Simulation summary

substrate-free HfO$_{2}$ film 8 cation layers thick, cut parallel to the (011) plane of the monoclinic P21/c crystal, with 5 adsorbed H$_{2}$O per face in a 37 Å² surface unit cell by LDA on r2SCAN+rVV10 geometries (remark: not checked against measurements; some molecules are loosely bound and turn easily; sensitive to the arrangement of H) => magnitude of the vacuum-level offset between the two faces 0.02 eV